Calculated properties

When the reaction O-Co(C5H5)* + N2H4 → O-Co(NHNH2)* + CpH (co-reactant's ligand exchange; following O-H* + CoCp2 → O-Co(C5H5)* + CpH; the grafted Co is bonded to one O and one OH of the surface) on α-cristobalite SiO2(101) with 4.9 Q3 silanols (single Si-OH) per nm² (1.63 nm² cell) is calculated with HSE06-D3(BJ)//r2SCAN+rVV10 (remark: r2SCAN+rVV10 missed its lab check on barriers; a lower path may exist; a spin crossing wasn't calculated; its electronic state is in doubt; other bonds change too; the reference surface isn't in its lowest form), the overall barrier (largest rise from any state to a later one, desorption included) is 2.06 eV.